HSE06 predicts that Ba3Bi2 (space group P-3m1) (lattice parameters set to Sr3Bi2 values) has a lowest optical phonon frequency at Γ (imaginary shown as negative) of 54.11 1/cm.

PBEsol predicts that CaLuZn4 (space group F-43m) has a lowest optical phonon frequency at Γ (imaginary shown as negative) of 105.1 1/cm, an electron-phonon coupling parameter of 0.361 and an electron MFP at room temperature of 7.571 nm.

r2SCAN+rVV10 predicts that Cd2Hg2ZnTe5 (space group R3m) has an atomic volume of 33.3 Å^3/atom.

r2SCAN gives CaMg3 (space group Fm-3m) a density of states within about 0.2 eV of the Fermi energy of 0.513 states/eV per atom, a Fermi velocity averaged over the Fermi surface of 6.790 10⁵ m/s, an arithmetic mean of the Voigt and Reuss shear moduli of 19.14 GPa, a VRH-averaged elastic modulus E of 47.99 GPa, an elastic stiffness constant C11 of 44.10 GPa and an elastic stiffness constant C12 of 26.68 GPa.

r2SCAN+D3(BJ)-ATM predicts that ScZn2 (space group Fd-3m) has a density of states within about 0.4 eV of the Fermi energy of 0.765 states/eV per atom, an orientationally averaged unscreened plasma frequency of 4.497 eV, an orientationally averaged ρλ figure of merit of 11.13 10⁻¹⁶ Ω m² and a structural energy difference relative to the P6/mmm form of 16.55 meV/atom.

PBEsol gives ordered Mg0.75Zn0.25O (space group C2/m) ((100) biaxial strain, ε = -1.5%) a calculated smallest direct gap of 3.745 eV.

TASK gives ordered Li0.5Na0.5Cl (space group I-42d) a hole effective mass mh* harmonically averaged over directions of 2.344 m_e.

LDA gives Ta2Co (space group I4/mcm) (ε_biax = -3% in the (001) plane, all other strains zero) a density of states within about 0.2 eV of the Fermi energy of 0.764 states/eV per atom.

PBEsol gives NiZrO3 (space group R-3) an atomic volume of 11.1 Å^3/atom.

r2SCAN predicts that Rh2In2Sn (space group P-3m1) (-3% biaxial strain in the (0001) plane) has an atomic volume of 18.6 Å^3/atom.

r2SCAN predicts that Zn6Se5O (space group P31m) has an electron effective mass m* of 0.13 m_e.

vdW-DF3-opt2 gives CsSrInBr6 (space group P312) an atomic volume of 40.7 Å^3/atom.

RS-DDH predicts that HfSiO4 (space group I41/amd) has a calculated smallest direct gap of 8.425 eV.

PBEsol gives Ba2MgTeO6 (space group Fm-3m) an atomic volume of 13.3 Å^3/atom.

BLYP+D3 predicts that Rb2Li2OBr2 (space group I4/mmm) has an electron effective mass m* of 0.38 m_e.

HSE06 gives HfIrAg2 (space group P4/mmm) a calculated band gap of 0.00 eV.